First-principles data

Calculations on a barium-on-hafnium substitution next to a barium-on-hafnium substitution in monoclinic HfO2 (No. 14) with r2SCAN (remark: the host may rearrange around Ba_Hf(0)) yield a binding energy (positive if they attract) (Ba_Hf(0) + Ba_Hf(0) → Ba_Hf–Ba_Hf(0)) of 1.88 eV.